| Compound | Space group | Method | Shear modulus [GPa] | Young's modulus [GPa] |
|---|---|---|---|---|
| MgZn₂N₂ | P3̄m1, No. 164 | PBEsol | 64 | 167 |